crystal & symmetry & system & method & remark & result \\
\hline
rutile OsO2 & - & under biaxial strain of +3% in the (001) plane & revPBE & - & near-Fermi-level density of states (DOS, window half-width ≈ 0.2 eV) 0.679 states/eV per atom \\
B2 ZrRu & - & - & r²SCAN & - & near-Fermi-level density of states (DOS, window half-width ≈ 0.2 eV) 0.258 states/eV per atom; ⟨vF⟩ 7.451 10⁵ m/s; direction-averaged Drude plasma frequency 4.768 eV; ⟨ρλ⟩ (orientational average) 17.52 10⁻¹⁶ Ω m² \\
cubic TiNi2Sn & Fm-3m, #225 & at 8 gigapascals & LDA (VWN)+SOC & - & near-Fermi-level density of states (DOS, window half-width ≈ 0.2 eV) 0.622 states/eV per atom; ⟨vF⟩ 3.183 10⁵ m/s \\
VN & P-62m & on the lattice of TaN & GGA-PBE & doubtful & near-Fermi-level density of states (DOS, window half-width ≈ 0.2 eV) 0.430 states/eV per atom \\
A15 Mo3Si & - & - & GGA-PBEsol & - & near-Fermi-level density of states (DOS, window half-width ≈ 0.2 eV) 0.490 states/eV per atom \\
LaIn3 & Pm-3m & - & r2SCAN+rVV10 & - & near-Fermi-level density of states (DOS, window half-width ≈ 0.2 eV) 0.512 states/eV per atom \\
cubic V3Sn & Pm-3n, #223 & same cell size and shape as Nb3Sn & GGA-PBEsol & - & near-Fermi-level density of states (DOS, window half-width ≈ 0.2 eV) 1.662 states/eV per atom \\
L12 ScAl3 & - & at 5 gigapascals & LAK & - & near-Fermi-level density of states (DOS, window half-width ≈ 0.2 eV) 0.265 states/eV per atom; ⟨vF⟩ 8.907 10⁵ m/s \\